Simulation summary

| crystal | space group | case | theory | remark | result |
|---|---|---|---|---|---|
| ZnInGaO4 | R3m, no. 160 | Be_{In} | DD-RSH-CAM | - | distance from the Be atom to its nearest neighbour, O (charge +3) 1.61 Å; displacement of the Be atom from the lattice site (charge +3) 0.80 Å; distance from the Be atom to its nearest neighbour, O (charge +2) 1.63 Å; displacement of the Be atom from the lattice site (charge +2) 0.67 Å; distance from the Be atom to its nearest neighbour, O (charge +1) 1.67 Å; displacement of the Be atom from the lattice site (charge +1) 0.64 Å |
| anatase (TiO2) | - | Be_{Ti} | hybrid DFT (HSE06) | this charge state isn't settled | distance from the Be atom to its nearest neighbour, O (charge +4) 1.54 Å; displacement of the Be atom from the lattice site (charge +4) 0.82 Å; distance from the Be atom to its nearest neighbour, O (charge +1) 1.60 Å; displacement of the Be atom from the lattice site (charge +1) 0.73 Å; distance from the Be atom to its nearest neighbour, O (charge -2) 1.57 Å; displacement of the Be atom from the lattice site (charge -2) 0.83 Å |
| cuprite (Cu2O) | - | Be_{Cu} | DD-RSH-CAM | this charge state isn't settled | distance from the Be atom to its nearest neighbour, O (charge +1) 1.46 Å; displacement of the Be atom from the lattice site (charge +1) 0.12 Å; distance from the Be atom to its nearest neighbour, O (charge 0) 1.51 Å; displacement of the Be atom from the lattice site (charge 0) 0.40 Å |
| ferroelectric orthorhombic ZrO2 | - | Be_{Zr} | DD-RSH-CAM | this charge state isn't settled | distance from the Be atom to its nearest neighbour, O (charge -2) 1.55 Å; displacement of the Be atom from the lattice site (charge -2) 1.11 Å |
| Si2ON2 | Cmc21, no. 36 | Be_{Si} | DFT (r2SCAN) | - | distance from the Be atom to its nearest neighbour, O (charge 0) 1.55 Å; displacement of the Be atom from the lattice site (charge 0) 0.04 Å; distance from the Be atom to its nearest neighbour, O (charge -1) 1.57 Å; displacement of the Be atom from the lattice site (charge -1) 0.09 Å |
| MgAl2O4 spinel | Fd-3m | Be on Al's site | hybrid DFT (HSE06) | - | distance from the Be atom to its nearest neighbour, O (charge +1) 1.63 Å; displacement of the Be atom from the lattice site (charge +1) 0.51 Å; distance from the Be atom to its nearest neighbour, O (charge 0) 1.63 Å; displacement of the Be atom from the lattice site (charge 0) 0.33 Å; distance from the Be atom to its nearest neighbour, O (charge -1) 1.89 Å; displacement of the Be atom from the lattice site (charge -1) 0.03 Å |
| rutile SnO2 | P42/mnm, no. 136 | Be_{Sn} | DFT (r2SCAN) | this charge state isn't settled | distance from the Be atom to its nearest neighbour, O (charge -2) 1.66 Å; displacement of the Be atom from the lattice site (charge -2) 0.63 Å |